Simulation summary

amorphous In-Ga-Zn oxide (In:Ga:Zn = 1:1:2), metal with a share of the trapped electrons at an O vacancy (charge 0) by r2SCAN (remark: such values missed their lab check, which had only other elements; a learned potential made the glass; some sites may ionize in a larger cell; some sites aren't minima in HSE06; some sites include a lasting rearrangement of the glass) -> size of the quadrupole coupling C_Q of ¹¹⁵In (mean over 17 sites where that is In) 258 MHz, size of the quadrupole coupling C_Q of ¹¹⁵In (lowest of 17 sites where that is In) 91 MHz, size of the quadrupole coupling C_Q of ¹¹⁵In (highest of 17 sites where that is In) 429 MHz, scatter (1σ) of the size of the quadrupole coupling C_Q of ¹¹⁵In (over 17 sites where that is In) 102 MHz, size of the quadrupole coupling C_Q of ¹¹⁵In (mean over the 12 sites where it's bonded to 4 O) 266 MHz, size of the quadrupole coupling C_Q of ¹¹⁵In (mean over the 3 sites where it's bonded to 5 O) 173 MHz
amorphous InGaZnO4, metal with a share of the trapped electrons at an O vacancy holding one H (charge -1; with two electrons trapped on metals) by r2SCAN (remark: such values missed their lab check, which had only other elements; a learned potential made the glass; most sites may ionize in a larger cell; some sites aren't minima in HSE06; some sites include a lasting rearrangement of the glass; most sites are probably less stable than at charge +1) -> size of the quadrupole coupling C_Q of ¹¹⁵In (mean over the 4 sites where it's bonded to 4 O and 1 H) 200 MHz, size of the quadrupole coupling C_Q of ¹¹⁵In (mean over the 8 sites where it's bonded to 5 O) 208 MHz
amorphous indium gallium zinc oxide with an atomic ratio of In:Ga:Zn = 1:3:6, metal with a share of the trapped electrons at an O vacancy holding one H (charge -1; with two electrons trapped on metals) by HSE06 on r²SCAN geometries (remark: such values missed their lab check, which had only other elements; a learned potential made the glass; most sites may ionize in a larger cell; some sites aren't minima in HSE06; some sites include a lasting rearrangement of the glass; most sites are probably less stable than at charge +1) -> size of the quadrupole coupling C_Q of ¹¹⁵In (mean over 8 sites where that is In) 292 MHz, size of the quadrupole coupling C_Q of ¹¹⁵In (lowest of 8 sites where that is In) 166 MHz, size of the quadrupole coupling C_Q of ¹¹⁵In (highest of 8 sites where that is In) 389 MHz, scatter (1σ) of the size of the quadrupole coupling C_Q of ¹¹⁵In (over 8 sites where that is In) 81 MHz
amorphous indium gallium zinc oxide with an atomic ratio of In:Ga:Zn = 3:2:1, metal with a share of the trapped electrons at an O vacancy (charge 0) by r2SCAN (remark: such values missed their lab check, which had only other elements; a learned potential made the glass; some sites may ionize in a larger cell; some sites aren't minima in HSE06; some sites include a lasting rearrangement of the glass) -> size of the quadrupole coupling C_Q of ¹¹⁵In (mean over the 9 sites where it's bonded to 5 O) 188 MHz
amorphous indium gallium zinc oxide with an atomic ratio of In:Ga:Zn = 2:1:1, metal atom (of those within 4 Å) whose 1s level changes most at interstitial H (charge +1) by LAK on r²SCAN geometries (remark: such values missed their lab check, which had only other elements; a learned potential made the glass; some sites include a lasting rearrangement of the glass) -> size of the quadrupole coupling C_Q of ¹¹⁵In (mean over 19 sites where that is In) 243 MHz, size of the quadrupole coupling C_Q of ¹¹⁵In (lowest of 19 sites where that is In) 117 MHz, size of the quadrupole coupling C_Q of ¹¹⁵In (highest of 19 sites where that is In) 361 MHz, scatter (1σ) of the size of the quadrupole coupling C_Q of ¹¹⁵In (over 19 sites where that is In) 75 MHz, size of the quadrupole coupling C_Q of ¹¹⁵In (mean over the 11 sites where it's bonded to 5 O) 245 MHz
amorphous In-Ga-Zn oxide (In:Ga:Zn = 2:1:3), nearest metal to an H on metal at an O vacancy holding one H (charge -1; with two electrons trapped on metals) by r2SCAN (remark: such values missed their lab check, which had only other elements; a learned potential made the glass; most sites may ionize in a larger cell; some sites aren't minima in HSE06; some sites include a lasting rearrangement of the glass; most sites are probably less stable than at charge +1) -> size of the quadrupole coupling C_Q of ¹¹⁵In (mean over 8 sites where that is In) 243 MHz, size of the quadrupole coupling C_Q of ¹¹⁵In (lowest of 8 sites where that is In) 149 MHz, size of the quadrupole coupling C_Q of ¹¹⁵In (highest of 8 sites where that is In) 335 MHz, scatter (1σ) of the size of the quadrupole coupling C_Q of ¹¹⁵In (over 8 sites where that is In) 82 MHz, size of the quadrupole coupling C_Q of ¹¹⁵In (mean over the 3 sites where it's bonded to 4 O and 1 H) 247 MHz, size of the quadrupole coupling C_Q of ¹¹⁵In (mean over the 5 sites where it's bonded to 5 O and 1 H) 241 MHz